Computed values

DD-PBE0 on HSE06 geometries gives a defect pair of Al on a lattice site and a C self-interstitial (Al(C)–C(i)) in diamond (carbon) (charge -2, spin 1/2, about Cs symmetry, nucleus: C with 4 C at 1.50 to 1.56 Å, 2.17 Å from the atom with the most spin, mean of 2 alike) an isotropic ¹³C hyperfine coupling a of 42.8 MHz, an axial ¹³C hyperfine coupling b (A∥ = a + 2b) of 3.45 MHz and a net spin on the atom (in its Voronoi cell) of 0.033 electrons.
DFT-HSE06 gives Zn on Si's site in 3C-SiC (F-43m) (3C polytype, charge -1, spin 1/2, about C3v symmetry, nucleus: C with 4 Si at 1.88 to 1.90 Å, 2.93 Å from the atom with the most spin, mean of 3 alike) an isotropic ¹³C hyperfine coupling a of 13.5 MHz, an axial ¹³C hyperfine coupling b (A∥ = a + 2b) of 5.00 MHz, a net spin on the atom (in its Voronoi cell) of 0.045 electrons, a net s spin on the atom (in its PAW sphere) of 0.003 electrons and a net p spin on the atom (in its PAW sphere) of 0.027 electrons.
DFT-HSE06 predicts that a defect pair of C at the O position and C at the O position (C(O)–C(O)) in HZO (HfZrO4) (Pc) (polar orthorhombic phase, Hf and Zr in alternate (001) planes, charge +1, spin 1/2, on the O site with 2 Hf and 2 Zr at a mean 2.19 Å and the O site with 2 Hf and 2 Zr at a mean 2.19 Å, about C1 symmetry, nucleus: C with 1 C at 1.30 Å, 2 Zr at 2.24 to 2.28 Å and 2 Hf at 2.43 to 2.62 Å, part of the defect and with the most spin) (remark: this charge is never the stable one) has an isotropic ¹³C hyperfine coupling a of 2.70 MHz, an axial ¹³C hyperfine coupling b (A∥ = a + 2b) of 25.7 MHz, a net spin on the atom (in its Voronoi cell) of 0.283 electrons, a net s spin on the atom (in its PAW sphere) of 0.005 electrons and a net p spin on the atom (in its PAW sphere) of 0.128 electrons.
r2SCAN on HSE06 geometries predicts that a defect pair of C at the O position and F at the O position (C(O)–F(O)) in monoclinic zirconium dioxide (P21/c) (charge 0, spin 1/2, on the O site with 4 Zr at a mean 2.21 Å and the O site with 3 Zr at a mean 2.09 Å, about C1 symmetry, nucleus: C with 4 Zr at 2.20 to 2.27 Å, part of the defect and with the most spin) (remark: this charge is never the stable one; in a test radical the isotropic part was over 25% off the all-electron value) has an isotropic ¹³C hyperfine coupling a of 70.4 MHz and an axial ¹³C hyperfine coupling b (A∥ = a + 2b) of 58.7 MHz.
PBEsol on HSE06 geometries gives a defect pair of C at the N position and Mg at the B position (C(N)–Mg(B)) in hexagonal boron nitride (at the measured lattice, charge +1, spin 1/2, about Cs symmetry, nucleus: C with 2 B at 1.49 Å and 1 Mg at 2.10 Å, part of the defect, 2.69 Å from the atom with the most spin) an isotropic ¹³C hyperfine coupling a of 4.82 MHz, an axial ¹³C hyperfine coupling b (A∥ = a + 2b) of -11.3 MHz and a net spin on the atom (in its Voronoi cell) of -0.048 electrons.